Ge solute at the Σ5(210)[001] STGB in bcc Mo, preferred segregation site, areal solute density 1/0.89 nm⁻²; DFT-r2SCAN; distance between the germanium solute and its closest molybdenum neighbor 2.54 Å; Bader charge of the Ge solute -0.69 e; Ge solute Voronoi volume 14.8 Å3